Calculated properties

Compound	Symmetry	System	Theory	Remark	Result
gas-phase abstraction Cu(P(CH3)3)(acac) + H → Cu(CH3C(O)CHC(CH2)O)(P(CH3)3) + H2	-	acac: acetylacetonate	PW6B95-D3(BJ)//ωB97X-D3(BJ)	the same calculation in ωB97M-V missed its lab check on transition metals' reaction enthalpies	reaction enthalpy at 298 K -42.7 kJ/mol
InP:Sn (F-43m, [Sn] = 1.2×10²¹ cm⁻³, 6.25% of the P sublattice)	-	neutral dopants in a periodic supercell, lattice constants fixed at the undoped r2SCAN+rVV10 values, without SOC	r²SCAN	not checked against measurements; its carriers are neither clearly free nor bound; the valence band edge is ill-defined	shift on doping of the lowest level into which the valence band edge splits -0.496 eV; spectral weight of the lowest level into which the valence band edge splits 28 %; shift on doping of the second-lowest level into which the valence band edge splits 0.422 eV; spectral weight of the second-lowest level into which the valence band edge splits 69 %
ordered Mg₀.₁₂₅Zn₀.₈₇₅Se	F4̄3m	Zr substitutional on Zn (Zr_Zn), ordered alloy, Wyckoff position 4b, coordinated by 4 Se at an average distance of 2.47 Å	DD-RSH-CAM	-	zero phonon line (hole capture at charge +1) 1.63 eV; relaxation energy (hole capture at charge +1) 0.35 eV; mean phonon energy (hole capture at charge +1) 26 meV; lower bound on the Huang Rhys factor (hole capture at charge +1) 13.5; classical barrier to nonradiative capture (hole capture at charge +1) 1.18 eV; emission peak if radiative (hole capture at charge +1) 1.28 eV
SiHF₂(ads) → SiHF(ads) + F(ads) on the Pt(111) surface	-	-	r2SCAN+rVV10//rev-vdW-DF2	the same calculation in rev-vdW-DF2 missed its lab check	activation barrier from the adsorbed reactant 1.67 eV
gas-phase dissociative electron attachment e⁻ + IrCp(CO)(thf) → IrCp(thf)⁻ (as loosely held pieces) + CO	-	thf: tetrahydrofuran	B2GP-PLYP-D3(BJ)//ωB97X-D3(BJ)	not checked against measurements; a ground state's spin is unsure	thermochemical threshold energy at 0 K 3.00 eV
HfZrO4	Pc	Al on Hf's site next to N on O's site, polar orthorhombic phase, Hf and Zr in alternate (001) planes, charge +3, spin 1/2, on the O site with 2 Hf and 1 Zr at a mean 2.11 Å, about C1 symmetry, nucleus: Hf with 7 O at 2.08 to 2.28 Å, 3.03 Å from the atom with the most spin	DD-PBE0 on HSE06 geometries	-	net spin on the atom (in its Voronoi cell) 0.002 electrons
one F atom replacing one O atom in amorphous In-Ga-Zn oxide (In:Ga:Zn atomic ratio 2:1:1)	-	site-averaged value	HSE06 (relaxed in HSE06)	a learned potential made the glass; not checked against measurements	Fermi level, counted upwards from the conduction band minimum, at which the ion takes two electrons and parts into a neutral O vacancy and a distant ion (charge +1) 0.64 eV
Al(hfac) adsorbed on Rh(100)	-	hfac: hexafluoroacetylacetonate	rev-vdW-DF2	-	net Bader charge on the adsorbate 0.44 e; work function change on adsorption (one adsorbate per 1.82 nm²) 0.21 eV; highest harmonic wavenumber of the adsorbate 2973 cm-1
monoclinic hafnium oxide	P2₁/c	complex of a Sn substitutional on Hf and an Y substitutional on Hf (Sn_Hf–Y_Hf), charge +1, spin 1, about C1 symmetry, nucleus: O with 2 Hf at 2.11 to 2.20 Å and 1 Y at 2.25 Å, with the most spin	DD-PBE0 on HSE06 geometries	-	isotropic ¹⁷O hyperfine coupling a -20.1 MHz; axial ¹⁷O hyperfine coupling b (A∥ = a + 2b) -57.5 MHz; quadrupole coupling eQVzz/h of ¹⁷O -13.8 MHz; net spin on the atom (in its Voronoi cell) 0.768 electrons
a-GaZnO (Ga:Zn = 2:1)	-	O atom (neighbours Ga at 1.84 Å (which has 4 O), Ga at 1.86 Å (4 O), Zn at 1.96 Å (4 O)), defect-free, melt-quenched sample 5, broadened by 1 eV, energy scale aligned to the experimental peak of ZnO	r2SCAN with a full core hole	such values missed their lab check; a learned potential made the glass	onset of the O K-edge absorption (where the cross-section reaches 0.25 Mb) 532.79 eV; centroid of the O K-edge absorption (over 528 to 548 eV) 538.70 eV; peak energy of the O K-edge absorption (1st of 2 peaks) 535.1 eV; peak energy of the O K-edge absorption (2nd of 2 peaks) 537.4 eV
solution-phase equilibrium [Co(C₃H₄N₂)₂(H₂O)₄]²⁺ ⇌ [Co(C₃H₄N₂)₂(OH)(H₂O)₂]⁺ + H⁺ + H₂O (solvent: water)	-	ligand, in any protonation state: imidazole	LC-ωPBE-D3(BJ)/SMD//B3LYP-D4 with no outer waters and a literature proton hydration energy	the same calculation in ωB97M-V/SMD missed its lab check; the method's mean absolute error on like measurements is 4.1 log units	pKa at 25 °C 10.8
Zr substituting for one Si atom in the top layer of Si/Ti-terminated Ti₅Si₃(0001)	-	-	rev-vdW-DF2	this method missed its lab check on pure metals	substitution energy (Zr taken from solid Zr, Si returned to solid Si) 2.45 eV; segregation energy (from the like site 5.1 Å deep, negative if this site is favored) -1.37 eV
*CH₃NC → *CH₂NC + *H on the Al/Ru-terminated RuAl(110) facet	-	-	harmonic transition-state theory on optB88-vdW//rev-vdW-DF2	the same calculation in rev-vdW-DF2 missed its lab check on barriers	log10 of the forward rate constant in s⁻¹ (200 °C) 3.2; log10 of the forward rate constant in s⁻¹ (300 °C) 4.7; log10 of the forward rate constant in s⁻¹ (400 °C) 5.8; log10 of the backward rate constant in s⁻¹ (300 °C, per site at unit coverages) 6.4
P at the coincidence interface of Rh(111) with Ti(0001)	-	one solute atom per 1.00 nm², matched at 16:13 surface cells, rotated by 13.9°, Ti strained by 1.6% and 1.6%	RPBE	not checked against measurements; an idealized interface, with no sites tried inside the Ti	segregation energy from a substitutional site in bulk Rh (negative if bound) (most stable site) -0.93 eV
titanium trialuminide	I4/mmm	Rh substitutional on Al (Rh_Al), lowest of the nonequivalent sites, elemental-reference or zero-vacancy-energy bounds for the rich limits, equilibrium with other compounds disregarded	RPBE on r2SCAN geometries	not checked against measurements	solution energy (Ti-rich, Rh from bulk Rh) -0.81 eV; solution energy (Al-rich, Rh from bulk Rh) -0.29 eV
fluorinated (101̄0)-oriented wurtzite ZnO, fluorine areal density 11.9×10¹⁴ cm⁻²	-	ligand transfer F* + Zn(C2H5)2 → C2H5* + ZnF(C2H5), which hands C2H5 to a top Zn atom (originally bonded to 4 F and 1 O), in-plane supercell area: 1.34 nm2	r2SCAN+rVV10	this method missed its lab check on barriers; a more strongly bound state lies off this path; its electronic state is in doubt; other bonds change too; the saddle may be that of another motion; the surface is metastable, as it has a lower form	overall barrier (largest rise from any state to a later one, desorption included) 1.06 eV
wurtzite beryllium oxide	-	Ru hopping between interstitial positions, path: the lowest for long-range travel within one plane, charge +1	r²SCAN	a rival form or path lies close; the supercell may bias an open shell's anisotropy; a doubtful electronic state; it may have changed its form; not checked against measurements	migration barrier at -2% biaxial strain in the (001) plane 1.362 eV
HCO(ads) → CO(ads) + H(ads) on the Ir(100) surface	-	-	optB88-vdW//rev-vdW-DF2	the same calculation in rev-vdW-DF2 missed its lab check; the saddle is mainly another motion than the bond's breaking	activation barrier from the adsorbed reactant 0.65 eV
Al-doped ferroelectric ZrO₂ (Pca21, 6.25% cation substitution, 1.56% of O sites vacant for charge compensation) with dopants filling adjacent (001) cation planes one after another	-	unstrained Zr₃₀Al₂O₆₃ supercell	HSE06	not checked against measurements	lattice constant a 5.265 Å; lattice constant b 5.043 Å; lattice constant c 5.072 Å
h-boron nitride	P6₃/mmc	complex of a C substitutional on B and a C substitutional on N (C_B–C_N), at the measured lattice, charge 0, atom: B with 2 N at 1.44 to 1.45 Å and 1 C at 1.50 Å, 1.5 Å from the defect	r²SCAN	-	Bader charge of B (ground state) 2.12 e; change in the Bader charge of B (from the perfect crystal) -0.10 e
a-InZnO (In:Zn = 1:2)	-	O atom (bonded to 2 In and 2 Zn; 3.68 Å from the defect) at interstitial H (charge +1; as a hydroxyl; nearest metals Zn at 2.3 Å, In at 2.5 Å, In at 2.6 Å, In at 2.8 Å and In at 2.9 Å)	r²SCAN	not checked against measurements; a learned potential made the glass; without the cell's charged background, about 0.2 eV higher per unit of positive charge; with the core hole its sign may differ	initial-state O 1s binding-energy shift (relative to its element's mean in the defect-free film) -0.06 eV; initial-state O 1s binding-energy shift (relative to the same atom without the defect) 0.08 eV
AlH2(dmap) adsorbed on Al/Cu-terminated η2-CuAl(001) (axes b < c < a)	-	dmap: 1-dimethylamino-2-propoxide	optB88-vdW//rev-vdW-DF2	the same calculation in rev-vdW-DF2 missed its lab check	adsorption energy (negative if bound) -2.72 eV; formation energy (against Al(s), CH4(g), H2O(g), NH3(g) and H2(g)) 0.74 eV
Bi at the bcc Mo Σ5 (210)[001] symmetric tilt GB	-	one segregated atom for every 0.89 nm² of boundary	r²SCAN	only its sign was checked against measurements	Rice-Wang change in the work of separation per solute atom (negative if embrittling) (solute left where the cleavage finds it) -2.32 eV; change in the work of separation per area (solute left where the cleavage finds it) -0.42 J/m²
bare diamond(001) surface, 2×1 reconstructed	-	neutral N atom on C's site, 1.01 nm² simulation cell	HSE06-D3(BJ)//r2SCAN+rVV10	r2SCAN+rVV10 missed its lab check; a carrier lies partly on the slab's underside; includes a rearrangement of the surface; its electronic state is in doubt; the reference's carrier lies at the surface, so it depends on that one's depth	segregation energy from the ninth atomic layer to the top atomic layer (negative if favourable) -4.10 eV; segregation energy from the ninth atomic layer to the second atomic layer (negative if favourable) -1.43 eV; segregation energy from the ninth atomic layer to the third atomic layer (between the dimer rows) (negative if favourable) -0.52 eV; segregation energy from the ninth atomic layer to the fourth atomic layer (between the dimer rows) (negative if favourable) -0.53 eV; segregation energy from the ninth atomic layer to the fourth atomic layer (under a dimer row) (negative if favourable) -1.21 eV; segregation energy from the ninth atomic layer to the sixth atomic layer (negative if favourable) -0.37 eV
sapphire (alumina)	-	Re substitutional on Al (Re_Al), charge +2, spin 1, about C1 symmetry, nucleus: O with 1 Re at 1.90 Å and 3 Al at 1.90 to 2.11 Å, 1.9 Å from the atom with the most spin	r2SCAN on HSE06 geometries	the sign means little, as η is near 1	quadrupole coupling eQVzz/h of ¹⁷O 2.86 MHz
α-cristobalite SiO2(101) with 4.9 single silanols per nm²	-	reaction O-Sn(OMe)3* + NH3 → O-Sn(NH2)(OMe)2* + MeOH (co-reactant's ligand exchange; following O-H* + Sn(OMe)4 → O-Sn(OMe)3* + MeOH; the grafted Sn is bonded to one O and one OH of the surface), 1.63 nm² cell	transition-state theory on HSE06-D3(BJ)//r2SCAN+rVV10 with a ωB97M-V cluster correction	r2SCAN+rVV10 missed its lab check on barriers; the products lie above the transition state	log10 of the rate of crossing the barrier in s⁻¹ (from the gas at 1 Torr, per free site, 300 °C) 4.7; log10 of the rate of crossing the barrier in s⁻¹ (from the gas at 1 Torr, per free site, 400 °C) 4.3; log10 of the rate constant of crossing the barrier in s⁻¹ (from the adsorbed state, 100 °C) 4.1; log10 of the rate constant of crossing the barrier in s⁻¹ (from the adsorbed state, 200 °C) 6.0; log10 of the rate constant of crossing the barrier in s⁻¹ (from the adsorbed state, 300 °C) 7.2; log10 of the rate constant of crossing the barrier in s⁻¹ (from the adsorbed state, 400 °C) 8.1
3C-silicon carbide	F4̄3m	Re substitutional on C (Re_C), net charge +1, 2 unpaired e⁻, Re relaxes away from the ideal site, no scattering by free electrons or holes	r2SCAN + T-matrix and Boltzmann transport	this method missed its lab check on dopants that give free carriers; the defect's scattering is probably a little low; leaves out scattering by the defect's spin or reorientation; rough, as it's largely extrapolated to long waves	lattice thermal conductivity at 300 K (1e21 defects/cm³) 37.5 W/(m K)
hydroxyl-covered β-Ga₂O₃(010) slab with 5.8 terminal and 5.8 bridging OH per nm² of surface	-	Ti atom (in Cl3Ti; bonded to 3 Cl, and to 3 O of the surface) of the adsorbed product of the step O-H* + TiCl4 → O-TiCl3* + HCl, at a coverage of 0.73/nm²	r2SCAN ΔSCF on r2SCAN+rVV10 geometries	not checked against measurements; the product may have lower forms; less sure, as electrons probably drifted into a level that the hole pulls down; less sure for a transition metal in a compound	core-level Ti 2p3/2 binding-energy shift (relative to Ti bonded to 4 Cl in gaseous TiCl4) -1.54 eV; final-state (screening) part of the Ti 2p3/2 shift (relative to Ti bonded to 4 Cl in gaseous TiCl4) -1.46 eV
IGZO	P2/m	complex of a Li substitutional on Zn and a Mg substitutional on Zn (Li_Zn–Mg_Zn), Ga and Zn ordered in rows, charge 0, spin 1/2, about C1 symmetry, nucleus: Mg with 5 O at 1.97 to 2.17 Å, part of the defect, 4.1 Å from the atom with the most spin	PBEsol on HSE06 geometries	the isotropic part lacks core polarization	isotropic ²⁵Mg hyperfine coupling a 0.20 MHz; axial ²⁵Mg hyperfine coupling b (A∥ = a + 2b) -0.06 MHz
α-AlF3(01-12) at its sixfold site	-	top Al atom (originally bonded to 6 F) carrying 2 hfac (the surface has 2 F fewer), 1.92 nm² cell	r2SCAN+rVV10	a state may be metastable	Bader charge of the Al atom 2.65 e; total Bader charge of the ligands -1.72 e; outward displacement of the Al atom -0.16 Å; length of the Al atom's shortest bond to the surface 1.77 Å; number of the Al atom's remaining bonds to the surface 4
hydroxylated anatase TiO2(001), with 4.7 terminal OH per nm²	-	reaction O-Ti(C5Me5)(OMe)2* + H2O → O-Ti(C5Me5)(OH)(OMe)* + MeOH (co-reactant's ligand exchange; following O-H* + Ti(C5Me5)(OMe)3 → O-Ti(C5Me5)(OMe)2* + MeOH; the grafted Ti is bonded to one O of the surface), 1.28 nm² cell	r2SCAN+rVV10	-	H-O distance at the transition state (a bond that the reaction forms) 0.99 Å; Ti-O distance at the transition state (a bond that the reaction forms) 2.83 Å; O-H distance at the transition state (a bond that the reaction breaks) 1.77 Å; Ti-O distance at the transition state (a bond that the reaction breaks) 2.09 Å; lower bound on the transition state's imaginary frequency 59 cm-1
clean (101̄0) surface of GaN	-	intact adsorbed Sn(NMe2)4, at a coverage of 1.01/nm²	r2SCAN on r2SCAN+rVV10 geometries	-	shift of the vacuum level by the adsorbate (relative to the adsorbate-free surface) -0.93 eV